DFT results

LaHfRh2 [P4/mmm], (110) surface, 4.6 Å film by TM => E_vac − EF 3.3 eV
SSb2W(010) surface [C2/m], 7.9 Å film by PBEsol => surface energy γ 1.1 J/m2
BCaRu(101) surface [P4/nmm], 10.6 Å film by mBEEF (remark: doubtful: it includes the strain energy of another functional's geometry) => surface energy γ 1.2 J/m2
MgSc2Zr [P4/mmm], substitutional tungsten on the zirconium site (W_Zr), 1 in 8 by PBEsol => electronic DOS in a window of about ±0.4 eV centered on the Fermi energy 1.077 states/eV per atom
Pd2YZn4(100) surface [P4_2/mnm], 11.0 Å film by LDA => electronic DOS in a window of about ±0.2 eV centered on the Fermi energy 0.483 states/eV per atom
YAlN2 [P-4m2], Ge substituting for Al, 1 in 8 by r2SCAN => lattice parameter a 3.400 angstrom, length of lattice vector c 4.871 angstrom, mean dopant-site bond length (CN = 4) 1.934 angstrom, volume change per atom 0.527 %
Ba4HfO8Pb2 [I4/mmm] by HSE06 => calculated electronic band gap 2.7 eV
Hf3OZn [Cmcm], substitutional nickel on the zinc site (Ni_Zn), 1 in 6 by r2SCAN => electronic DOS in a window of about ±0.4 eV centered on the Fermi energy 0.583 states/eV per atom
O9Sr3Ta2Ti [P-3m1] by MS-PBEl => electronic DOS in a window of about ±0.4 eV centered on the Fermi energy 0.228 states/eV per atom
ordered Si0.5Ge0.5(001) surface [Pmma], 16.6 Å film, hydrogen-capped by vdW-DF-cx => E_vac − E_CBM 3.7 eV
Mg2Cr3GaS8 [R-3m], neutral Cr-on-Mg antisite, 28-atom cell, from the pure elements by PBEsol (remark: not the ground state) => formation energy E_f 2.3 eV
MgS2TeZn2 [Imm2], substitutional copper on the magnesium site (Cu_Mg), 1 in 5 by MACE-MPA-0 (machine-learned potential) => energy of substitution 1.8 eV
BaGe2 [P6/mmm] by HSE06 (remark: doubtful) => electronic DOS in a window of about ±0.4 eV centered on the Fermi energy 0.465 states/eV per atom
C40 CrSi2 [P6_222], substitutional rhenium on the silicon site (Re_Si), 1 in 18 by HSE06 (remark: doubtful: the cell isn't fully relaxed) => energy of substitution 3.4 eV
Co2MoTi3(101) surface [P4/mmm], 8.6 Å film by LDA => E_vac − EF 4.2 eV
ordered Ta1.5Nb1.5Pt [R32], neutral missing niobium atom (v_Nb), 32-atom cell by r2SCAN+SOC => electronic DOS in a window of about ±0.4 eV centered on the Fermi energy 0.830 states/eV per atom
Fe4MnNi [Amm2] by PET-OMat-S (machine-learned potential) => average volume per atom 11 Å³ per atom
CuIr3 [C2/m], neutral missing copper atom (v_Cu), 36-atom cell, Ir-rich by PET-OMat-S (machine-learned potential) => formation energy E_f 1.5 eV
ordered Cd0.2Hg0.4Zn0.4Se(11-20) surface [R3m], 4.2 Å film by HISS (remark: doubtful: it includes the strain energy of another functional's geometry) => surface energy γ 0.2 J/m2
O4ScV [Cmcm] by PBEsol => lowest photon energy hν with α ≥ 10 μm⁻¹ 3.608 eV, reflectivity R(λ = 589 nm) 17.43 %, 589 nm refractive index 2.434, optical extinction coefficient at a wavelength of 589 nm 0.000, 193 nm refractive index 2.072, optical extinction coefficient at a wavelength of 193 nm 1.399
FePt2Ni [P4/mmm], Mn substituting for Ni, 1 in 8 by PBEsol => electronic DOS in a window of about ±0.4 eV centered on the Fermi energy 0.971 states/eV per atom, DOS spin polarization near EF -44.19 %, total magnetization of the cell 39.69 μ_B, largest single-site spin moment (m_max) 3.293 μ_B
B2F2O3Pb [P31m], atomically thin sheet, 1 layer by rev-vdW-DF2 => formation enthalpy -2.3 eV/atom
ordered InP0.5As0.25Sb0.25(11-20) surface [P3m1], 4.3 Å film by r2SCAN => E_vac − E_VBM 5.6 eV
PtRu2Ti3 [P4/mmm] by PET-OMat-S (machine-learned potential) => average volume per atom 15 Å³ per atom